Relaxed structures from a DFT study of B at the coincidence interface of Ru(0001) with O-terminated α-quartz SiO2(0001)

They can include metastable forms and reference structures, such as a clean host or a free molecule. Learned potentials proposed many of the starting structures, and made any amorphous part.

A periodic cell (BO48Ru91Si20), relaxed in r2SCAN with the first 25 atoms held:
160
Lattice="9.4652 2.342 0 -6.7608 7.0261 0 0.3336 -0.0335 25.4261" pbc="T T T"
Si 2.09 1.326 21.896
Si 6.592 3.058 21.914
Si 3.557 6.033 21.892
Si -1.089 5.077 21.99
O 6.552 4.449 22.728
O 3.452 4.636 22.679
O 1.813 2.608 22.83
O -4.709 7.048 22.891
O 6.249 1.89 23.028
O -1.665 6.231 23.013
O 3.222 7.204 22.991
O -0.812 3.856 23.058
Ru -3.401 7.061 24.588
Ru -0.599 7.055 24.646
Ru 7.449 2.318 24.739
Ru -0.624 2.4 24.715
Ru 2.076 2.408 24.726
Ru 4.856 2.367 24.683
Ru -1.95 4.682 24.677
Ru 0.694 4.678 24.705
Ru 3.458 4.68 24.659
Ru 6.185 4.686 24.655
Ru 2.101 7.044 24.679
Ru -5.979 7.071 24.673
Ru 4.692 7.06 24.674
Ru 1.756 0.833 1.286
Ru -2.324 3.18 1.298
Ru 0.395 3.177 1.321
Ru 3.11 3.181 1.301
Ru 5.801 3.203 1.313
Ru 8.517 3.178 1.292
Ru -3.668 5.538 1.261
Ru -0.967 5.542 1.282
Ru 1.747 5.52 1.274
Ru 4.456 5.526 1.273
Ru -2.307 7.859 1.273
Ru 0.393 7.865 1.324
Ru 3.08 7.873 1.304
Ru -0.97 2.405 3.438
Ru 1.747 2.406 3.424
Ru 4.439 2.406 3.425
Ru 7.152 2.416 3.437
Ru -2.33 4.752 3.408
Ru 0.393 4.757 3.419
Ru 3.091 4.752 3.427
Ru 5.785 4.76 3.423
Ru -6.372 7.098 3.433
Ru -3.666 7.092 3.418
Ru -0.968 7.093 3.425
Ru 1.738 7.083 3.424
Ru 4.444 7.092 3.427
Ru 1.734 0.848 5.574
Ru -2.33 3.194 5.56
Ru 0.377 3.194 5.562
Ru 3.085 3.193 5.557
Ru 5.782 3.191 5.57
Ru 8.492 3.189 5.556
Ru -3.682 5.534 5.561
Ru -0.975 5.534 5.555
Ru 1.731 5.531 5.571
Ru 4.433 5.537 5.559
Ru -2.327 7.873 5.553
Ru 0.375 7.872 5.559
Ru 3.084 7.873 5.57
Ru 0.375 0.07 7.694
Ru -0.985 2.415 7.686
Ru 1.719 2.414 7.683
Ru 4.426 2.409 7.699
Ru 7.128 2.412 7.69
Ru -2.33 4.759 7.691
Ru 0.358 4.758 7.697
Ru 3.072 4.753 7.692
Ru 5.776 4.751 7.692
Ru -3.68 7.1 7.685
Ru -0.984 7.101 7.691
Ru 1.716 7.101 7.687
Ru 4.425 7.094 7.705
Ru 1.749 0.851 9.833
Ru -2.333 3.192 9.807
Ru 0.343 3.186 9.81
Ru 3.081 3.206 9.829
Ru 5.757 3.177 9.849
Ru 8.47 3.208 9.797
Ru 1.739 5.539 9.826
Ru 4.412 5.524 9.803
Ru -3.705 5.556 9.843
Ru -0.992 5.567 9.846
Ru -2.331 7.865 9.838
Ru 0.354 7.871 9.838
Ru 3.079 7.857 9.818
Ru 0.356 0.063 11.785
Ru 1.688 2.436 11.829
Ru 7.139 2.441 11.833
Ru -2.366 4.714 11.836
Ru 0.372 4.724 11.811
Ru 5.774 4.793 11.825
Ru 1.673 7.098 11.845
Ru -0.999 2.378 11.875
Ru 4.394 2.483 11.935
Ru 2.989 4.735 11.909
Ru -3.681 7.117 11.91
Ru -0.9 7.09 12.016
Ru 4.441 7.136 11.982
O -3.574 3.946 13.437
O -2.266 7.947 13.467
O 1.495 4.478 13.565
B -5.491 6.031 13.693
O 0.623 6.948 13.706
O 3.964 3.362 13.778
O -1.133 2.114 13.883
O 2.825 9.146 13.861
Si 1.222 5.715 14.606
Si 4.489 2.116 14.656
Si -0.271 1.125 14.779
O -4.665 5.911 14.761
Si -3.663 4.626 14.912
O 5.979 2.478 15.163
O 1.145 1.701 15.264
O 2.601 6.227 15.293
O -2.254 5.189 15.397
O 0.285 5.183 15.818
O 3.627 1.635 15.935
O 8.431 2.826 16.037
O 5.131 5.952 15.96
Si 2.127 1.465 16.529
Si 6.909 2.546 16.482
Si -1.133 4.956 16.542
Si 3.609 5.975 16.533
O -1.32 3.464 17.128
O 3.315 4.556 17.212
O 0.048 8.14 17.191
O -4.812 7.076 17.262
O 6.52 3.726 17.513
O 1.735 2.57 17.631
O 3.456 7.125 17.639
O -1.363 6.016 17.738
Si -2.169 2.617 18.225
Si 2.395 3.85 18.331
Si -0.788 7.397 18.348
Si -5.493 6.121 18.373
O 4.743 1.276 18.864
O 1.234 4.824 18.885
O 6.16 5.861 18.922
O 2.647 9.097 19.045
O -1.128 2.106 19.343
O -4.354 5.817 19.488
O 3.308 3.396 19.566
O 0.239 7.137 19.565
Si -0.418 0.884 20.119
Si 4.296 2.241 20.087
Si -3.559 4.561 20.131
Si 1.125 5.901 20.095
O 2.6 6.281 20.596
O 0.988 1.355 20.727
O 5.581 2.999 20.672
O -2.117 4.942 20.76
O 3.558 1.358 21.208
O 8.07 2.73 21.303
O 5.043 6.272 21.316
O 0.373 5.329 21.392

A slab (BO48Ru91Si20), relaxed in r2SCAN with the first 25 atoms held:
160
Lattice="9.4652 2.342 0 -6.7608 7.0261 0 0 0 37.14" pbc="T T F"
Si 2.09 1.326 15.209
Si 6.592 3.058 15.228
Si 3.557 6.033 15.206
Si -1.089 5.077 15.303
O 6.552 4.449 16.041
O 3.452 4.636 15.992
O 1.813 2.608 16.143
O -4.709 7.048 16.205
O 6.249 1.89 16.342
O -1.665 6.231 16.326
O 3.222 7.204 16.305
O -0.812 3.856 16.372
Ru -3.401 7.061 17.901
Ru -0.624 2.4 18.028
Ru 2.076 2.408 18.04
Ru 4.856 2.367 17.996
Ru -1.95 4.682 17.99
Ru 0.694 4.678 18.018
Ru 3.458 4.68 17.973
Ru 6.185 4.686 17.969
Ru 2.101 7.044 17.993
Ru -5.979 7.071 17.987
Ru -0.599 7.055 17.959
Ru 4.692 7.06 17.988
Ru 7.449 2.318 18.052
O -1.026 1.629 6.494
O 3.566 2.666 6.601
O -4.175 4.886 6.57
O 0.579 6.058 6.556
O -0.002 7.232 7.496
O -1.49 2.72 7.587
O 3.101 3.802 7.645
O -4.784 6.005 7.561
Si -0.611 1.428 8.044
Si 4.045 2.575 8.145
Si -3.844 4.815 8.15
Si 0.9 6.044 8.141
O 0.888 1.579 8.555
O 5.557 2.832 8.573
O -2.419 5.199 8.749
O 2.344 6.383 8.73
O 8.149 2.681 8.993
O 4.933 6.061 9.121
O 3.421 1.504 9.178
O 0.186 5.009 9.152
Si 6.694 2.538 9.673
Si 1.92 1.337 9.765
Si -1.274 4.868 9.829
Si 3.468 5.969 9.804
O -0.182 8.07 10.274
O -1.436 3.367 10.4
O 3.211 4.478 10.377
O -4.976 6.907 10.442
O 1.649 2.444 10.916
O 6.555 3.59 10.897
O -1.413 5.907 11.068
O 3.397 6.967 11.07
Si 2.36 3.743 11.549
Si -2.2 2.536 11.561
Si -0.808 7.319 11.563
Si -5.544 6.021 11.675
O 1.245 4.709 12.206
O -1.981 8.204 12.213
O 6.137 5.781 12.271
O 2.643 9.062 12.371
O -1.114 2.091 12.665
O 3.358 3.321 12.733
O -4.344 5.784 12.747
O 0.353 7.097 12.67
Si 1.145 5.861 13.34
Si -0.417 0.858 13.432
Si 4.316 2.204 13.368
Si -3.561 4.537 13.433
O 2.6 6.241 13.905
O 0.984 1.334 14.049
O 5.572 2.991 13.991
O -2.129 4.923 14.083
O 3.552 1.375 14.518
O 8.068 2.717 14.624
O 5.039 6.296 14.645
O 0.337 5.392 14.656
Ru -0.61 0.801 20.035
Ru 2.095 0.8 20.027
Ru -1.985 3.146 20.041
Ru 3.447 3.147 20.046
Ru -3.328 5.505 20.003
Ru -0.628 5.506 20.025
Ru 2.084 5.487 20.018
Ru 4.794 5.492 20.019
Ru -1.967 7.825 20.019
Ru 3.419 7.839 20.047
Ru 0.735 3.143 20.063
Ru 6.14 3.169 20.056
Ru 0.733 7.831 20.069
Ru -0.624 2.371 22.184
Ru 2.092 2.371 22.171
Ru 4.784 2.369 22.169
Ru 7.5 2.381 22.184
Ru -1.984 4.718 22.156
Ru 0.739 4.718 22.17
Ru 3.438 4.715 22.175
Ru 6.129 4.726 22.174
Ru 2.083 7.047 22.171
Ru -6.026 7.063 22.18
Ru -3.32 7.056 22.166
Ru -0.623 7.057 22.169
Ru 4.79 7.056 22.167
Ru -0.614 0.811 24.314
Ru 2.087 0.807 24.326
Ru -1.972 3.156 24.32
Ru 0.732 3.154 24.324
Ru 3.436 3.155 24.32
Ru 6.139 3.154 24.32
Ru -3.328 5.499 24.319
Ru -0.623 5.495 24.315
Ru 2.086 5.495 24.323
Ru 4.786 5.502 24.312
Ru -1.975 7.834 24.314
Ru 0.732 7.838 24.32
Ru 3.439 7.838 24.326
Ru 4.788 2.376 26.446
Ru 7.492 2.371 26.448
Ru 6.143 4.718 26.443
Ru -0.617 7.056 26.445
Ru -0.622 2.378 26.45
Ru 2.085 2.369 26.456
Ru -1.975 4.719 26.452
Ru 0.73 4.716 26.451
Ru 3.436 4.713 26.451
Ru -6.024 7.057 26.467
Ru -3.326 7.056 26.465
Ru 2.09 7.062 26.454
Ru 4.787 7.062 26.465
Ru -0.634 0.819 28.549
Ru 2.084 0.813 28.605
Ru -1.973 3.158 28.586
Ru 0.732 3.153 28.586
Ru 3.433 3.153 28.587
Ru 6.141 3.156 28.59
Ru -3.324 5.497 28.606
Ru -0.622 5.499 28.584
Ru 2.087 5.497 28.583
Ru 4.791 5.482 28.551
Ru -1.957 7.847 28.552
Ru 0.734 7.838 28.585
Ru 3.438 7.839 28.607
Ru -0.623 2.383 30.629
Ru 2.084 2.4 30.643
Ru 4.777 2.382 30.628
Ru 7.491 2.362 30.63
Ru -1.949 4.708 30.64
Ru 0.732 4.714 30.629
Ru 3.431 4.713 30.63
Ru 6.153 4.723 30.63
Ru 2.067 7.047 30.64
Ru -0.614 7.057 30.629
Ru 4.787 6.988 30.717
Ru -6.095 7.092 30.714
Ru -3.259 7.094 30.714
B -4.679 6.287 31.896
